{"formula": "MgSnZn2Te4", "sg": "I-4", "xc": "r²SCAN", "E_form [eV atom⁻¹]": -0.49}